First-principles data

H loss from SiH$_3$N(C(CH$_3$)(NCH(CH$_3$)$_2$))(CH(CH$_3$)$_2$)* to give SiH$_2$N(C(CH$_3$)(NCH(CH$_3$)$_2$))(CH(CH$_3$)$_2$)* + H* on CoSi$_2$(110) (Co/Si-terminated)
functional: optB88-vdW//rev-vdW-DF2
remark: the same calculation in rev-vdW-DF2 missed its lab check; it probably has a faster way to split
transition-state energy referenced to the vapor-phase reactant: -0.32 eV